DFT results

hexagonal NbTa<sub>2</sub>N<sub>3</sub> (No. 190) was studied in PET-OMat-S (machine-learned potential), where its shear modulus (Hill average) equals 175.1 GPa, its Young's modulus (Hill average) equals 440.3 GPa, its elastic constant C11 equals 507.1 GPa, its elastic constant C12 equals 217.0 GPa, its elastic constant C13 equals 163.9 GPa and its elastic constant C33 equals 622.9 GPa. Within PET-OMat-S (machine-learned potential), tetragonal IrMoTa<sub>2</sub> (No. 123) is found to have a shear modulus (Hill average) of 75.21 GPa, a Young's modulus (Hill average) of 204.3 GPa, an elastic constant C11 of 318.1 GPa, an elastic constant C12 of 229.6 GPa, an elastic constant C13 of 174.9 GPa and an elastic constant C33 of 367.6 GPa. In5Al2P4As3 (R3m) was studied in PET-OMAD-S (machine-learned potential), where its shear modulus (Hill average) equals 29.95 GPa, its Young's modulus (Hill average) equals 77.56 GPa, its elastic constant C11 equals 109.1 GPa, its elastic constant C12 equals 42.53 GPa, its elastic constant C13 equals 35.71 GPa and its elastic constant C33 equals 120.3 GPa. hexagonal BeKSb (No. 194) was studied in PET-OMat-S (machine-learned potential), where its shear modulus (Hill average) equals 23.04 GPa, its Young's modulus (Hill average) equals 55.80 GPa, its elastic constant C11 equals 99.82 GPa, its elastic constant C12 equals 26.19 GPa, its elastic constant C13 equals 6.54 GPa and its elastic constant C33 equals 42.85 GPa. Within SevenNet-l3i5 (machine-learned potential), orthorhombic AlCuPtNi (No. 47) is found to have a shear modulus (Hill average) of 59.71 GPa, a Young's modulus (Hill average) of 161.1 GPa, a Poisson's ratio (Hill average) of 0.349, a longitudinal speed of sound in a polycrystal of 4.839 km/s, a transverse speed of sound in a polycrystal of 2.332 km/s and an elastic Debye temperature of 331.8 K. monoclinic Mg<sub>4</sub>S<sub>2</sub>SeTe (No. 8) was studied in PBEsol, where its shear modulus (Hill average) equals 14.36 GPa, its Young's modulus (Hill average) equals 39.12 GPa, its Poisson's ratio (Hill average) equals 0.363, its longitudinal speed of sound in a polycrystal equals 4.748 km/s and its transverse speed of sound in a polycrystal equals 2.204 km/s. Within PET-OMAD-S (machine-learned potential), rhombohedral CuBa<sub>2</sub>O<sub>2</sub>I (No. 166) is found to have a shear modulus (Hill average) of 13.10 GPa, a Young's modulus (Hill average) of 35.50 GPa, an elastic constant C11 of 65.34 GPa, an elastic constant C12 of 35.32 GPa, an elastic constant C13 of 26.47 GPa and an elastic constant C33 of 60.53 GPa. ScZn3GaO6 (R3m) was studied in MACE-MPA-0 (machine-learned potential), where its shear modulus (Hill average) equals 51.62 GPa, its Young's modulus (Hill average) equals 138.7 GPa, its elastic constant C11 equals 228.6 GPa, its elastic constant C12 equals 119.7 GPa, its elastic constant C13 equals 97.77 GPa and its elastic constant C33 equals 238.3 GPa. Within PBEsol, monoclinic Ag<sub>4</sub>Mg<sub>2</sub>Si<sub>2</sub>SeS<sub>7</sub> (No. 6) is found to have a shear modulus (Hill average) of 16.87 GPa, a Young's modulus (Hill average) of 46.30 GPa, a highest zone-centre vibration of the computed cell of 516.5 cm⁻¹, an energy of mixing from MgAg2SiSe4 and MgAg2SiS4 in the Pmn21 structure of 5.172 meV/atom, a Poisson's ratio (Hill average) of 0.373 and a longitudinal speed of sound in a polycrystal of 4.515 km/s. Within Stillinger-Weber (force field), orthorhombic ZnHgSe<sub>2</sub> (No. 26) is found to have a shear modulus (Hill average) of 22.28 GPa, a Young's modulus (Hill average) of 59.22 GPa, a Poisson's ratio (Hill average) of 0.329, a longitudinal speed of sound in a polycrystal of 3.548 km/s, a transverse speed of sound in a polycrystal of 1.790 km/s and an elastic Debye temperature of 203.5 K. Within MACE-MPA-0 (machine-learned potential), cubic Cu<sub>4</sub>RhNb (No. 216) is found to have a shear modulus (Hill average) of 77.16 GPa, a Young's modulus (Hill average) of 203.7 GPa, an elastic constant C11 of 303.9 GPa, an elastic constant C12 of 131.4 GPa, an elastic constant C44 of 71.63 GPa and a Poisson's ratio (Hill average) of 0.320. AgGa2SbTe2 (I-4m2) was studied in SevenNet-0 (machine-learned potential), where its shear modulus (Hill average) equals 12.91 GPa, its Young's modulus (Hill average) equals 34.77 GPa, its elastic constant C11 equals 56.66 GPa, its elastic constant C12 equals 22.93 GPa, its elastic constant C13 equals 32.16 GPa and its elastic constant C33 equals 53.98 GPa. rhombohedral LiScSTe (No. 166) was studied in PET-OMat-S (machine-learned potential), where its shear modulus (Hill average) equals 14.83 GPa, its Young's modulus (Hill average) equals 40.24 GPa, its elastic constant C11 equals 64.07 GPa, its elastic constant C12 equals 43.41 GPa, its elastic constant C13 equals 32.77 GPa and its elastic constant C33 equals 75.62 GPa. Within PET-MAD-S 1.6 (machine-learned potential), trigonal Al<sub>2</sub>BaC<sub>2</sub> (No. 164) is found to have a shear modulus (Hill average) of 88.57 GPa, a Young's modulus (Hill average) of 207.9 GPa, an elastic constant C11 of 227.3 GPa, an elastic constant C12 of 40.55 GPa, an elastic constant C13 of 41.80 GPa and an elastic constant C33 of 253.4 GPa. Within PET-OMat-S (machine-learned potential), orthorhombic ZnNiY<sub>2</sub>Si<sub>2</sub> (No. 25) is found to have a shear modulus (Hill average) of 53.28 GPa, a Young's modulus (Hill average) of 133.9 GPa, a Poisson's ratio (Hill average) of 0.256, a longitudinal speed of sound in a polycrystal of 5.579 km/s, a transverse speed of sound in a polycrystal of 3.194 km/s and an elastic Debye temperature of 396.1 K. Within MACE-MPA-0 (machine-learned potential), TaZnGaMg (I-4m2) is found to have a shear modulus (Hill average) of 61.11 GPa, a Young's modulus (Hill average) of 154.9 GPa, an elastic constant C11 of 167.2 GPa, an elastic constant C12 of 83.71 GPa, an elastic constant C13 of 84.85 GPa and an elastic constant C33 of 158.0 GPa.